DFT results

CsCl-type RuAl(110) with one adsorbed Ti atom per cell, 101 Å² surface cell / r²SCAN / mean length of the Al–Ti bonds joining the added atoms to the substrate: 2.80 Å / mean length of the Ru–Ti bonds joining the added atoms to the substrate: 2.24 Å